DFT results

FeSb (Cmcm, No. 63), -2.4% isotropic strain within the (001) plane by SevenNet-l3i5 (machine-learned potential) -> strain-induced change in total energy 8.120 meV atom⁻¹, average in-plane normal stress (+ tensile, − compressive) -3.115 GPa
ZrTiO4 (Cm, No. 8), +1% isotropic strain within the (001) plane by rigid-ion Morse (force field) (remark: doubtful) -> strain-induced change in total energy 2.798 meV atom⁻¹, average in-plane normal stress (+ tensile, − compressive) 3.174 GPa
LiLaPbP2 (Pmmm, No. 47), biaxially strained by -2.25% in the (001) plane, cell otherwise fixed by vdW-DF-cx (remark: doubtful) -> strain-induced change in total energy 12.08 meV atom⁻¹
MoSe2, atomically thin sheet, uniaxially strained in-plane by +2.4%, normal to a shortest lattice vector by Stillinger-Weber (force field) -> strain-induced change in total energy 5.738 meV atom⁻¹, uniaxial stress (tension positive) 2.404 N/m
In5PSb4 (R3m, No. 160), -2.25% [0001] uniaxial strain by PET-OMAD-S (machine-learned potential) -> strain-induced change in total energy 3.778 meV atom⁻¹, uniaxial normal stress (compression negative) -1.582 GPa
cubic SrTiO3 (Pm-3m), -1% biaxial strain in the (110) plane by rigid-ion Morse (force field) -> strain-induced change in total energy 2.734 meV atom⁻¹, average in-plane normal stress (+ tensile, − compressive) -3.682 GPa
beta-BaCu2S2, -2% [100] uniaxial strain by PBEsol -> strain-induced change in total energy 2.986 meV atom⁻¹, uniaxial normal stress (compression negative) -2.527 GPa
cubic BaTiO3 (Pm-3m), -2.4% biaxial strain in the (001) plane by PBEsol -> strain-induced change in total energy 17.82 meV atom⁻¹, average in-plane normal stress (+ tensile, − compressive) -9.683 GPa
FeCoB2 (Pmn2_1, No. 31), -1.5% isotropic strain within the (010) plane by SevenNet-0 (machine-learned potential) -> strain-induced change in total energy 3.899 meV atom⁻¹, average in-plane normal stress (+ tensile, − compressive) -5.438 GPa
SiGe (P-6m2), -0.5% biaxial strain in the (10-10) plane by PBEsol -> strain-induced change in total energy 0.660 meV atom⁻¹, average in-plane normal stress (+ tensile, − compressive) -0.962 GPa
Cu3TeS3Cl (R3m), +1.5% shear strain between [1-100] and [11-20] by PBEsol -> strain-induced change in total energy 0.364 meV atom⁻¹, σ_shear 0.398 GPa
L12 Pt3Ga, +3% [001] uniaxial strain by revTPSS (remark: doubtful) -> strain-induced change in total energy 9.279 meV atom⁻¹
WMoO6 (P2_1/m, No. 11), biaxially strained by +3% in the (001) plane, cell otherwise fixed by PET-MAD-S 1.6 (machine-learned potential) -> strain-induced change in total energy 27.15 meV atom⁻¹, average in-plane normal stress (+ tensile, − compressive) 9.841 GPa
Al2RuFeO6 (R3, No. 146), biaxially strained by +2.25% in the (0001) plane, cell otherwise fixed by PET-OMat-S (machine-learned potential) -> strain-induced change in total energy 14.00 meV atom⁻¹, average in-plane normal stress (+ tensile, − compressive) 9.729 GPa
PbSnTe2 (Pmma), -1% biaxial strain in the (001) plane by r²SCAN -> strain-induced change in total energy 1.341 meV atom⁻¹, average in-plane normal stress (+ tensile, − compressive) -0.638 GPa
MoSeTe, atomically thin sheet, +1% equibiaxial in-plane strain by SevenNet-0 (machine-learned potential) -> strain-induced change in total energy 2.208 meV atom⁻¹, average in-plane stress σ2D (+ tensile, − compressive) 1.015 N/m